Computed values

praseodymium(III) oxide (Ia-3, No. 206) by r2SCAN shifted to the HSE06 gap -> optical absorption edge at 10 μm⁻¹ (direct transitions only) 5.71 eV, direct contribution to the absorption coefficient at 589 nm 0.00 per μm, ideal PCE at 0.5 μm absorber thickness (direct transitions only) 0.0 %